Computed values

At the DFT (r2SCAN) level, cadmium tin diarsenide (P-4m2, #115) (+2.4% biaxial strain parallel to (001)) shows an out-of-plane strain normal to (001) of -2.711 %.
At the DFT (r2SCAN) level, CsNaPdH2 (I4mm, #107) (+0.75% biaxial strain parallel to (001)) shows an out-of-plane strain normal to (001) of -0.291 %.
At the DFT (r2SCAN) level, BaMgZrSe4 (P4/nbm, #125) (+2.4% biaxial strain parallel to (001)) shows an out-of-plane strain normal to (001) of -0.742 %.
According to DFT (r2SCAN), ordered Sc0.5Al0.5N (P4/mmm, #123) (+1.2% biaxial strain parallel to (001)) has an out-of-plane strain normal to (001) of -0.796 %.
According to DFT (r2SCAN), Ge13C (I-4m2, #119) (-2% biaxial strain parallel to (001)) has an out-of-plane strain normal to (001) of 1.422 %.
According to r2SCAN+D3(BJ), Ta2Se (P4/nmm, #129) (+3% biaxial strain parallel to (001)) has an out-of-plane strain normal to (001) of -1.841 %.
At the DFT (r2SCAN) level, FeCoNi2 (P4/mmm, #123) (-2% biaxial strain parallel to (001)) shows an out-of-plane strain normal to (001) of 1.919 %.
According to DFT (r2SCAN), BeS (P42/mnm) (+4.5% biaxial strain in the (001) plane) has an out-of-plane strain normal to (001) of -1.946 %.
At the DFT (r2SCAN) level, In4N2PAs (I-4, #82) (+1.5% biaxial strain parallel to (001)) shows an out-of-plane strain normal to (001) of -1.978 %.
At the DFT (r2SCAN) level, MgCu2HfTe4 (I-42m, #121) (-2% biaxial strain parallel to (001)) shows an out-of-plane strain normal to (001) of 2.529 %.
At the DFT (r2SCAN) level, SnGeSi4 (I-4m2, #119) (-0.75% biaxial strain parallel to (001)) shows an out-of-plane strain normal to (001) of 0.560 %.
According to DFT (r2SCAN), LaScPt2Zn (I-4m2, #119) (+1.5% biaxial strain parallel to (001)) has an out-of-plane strain normal to (001) of -1.611 %.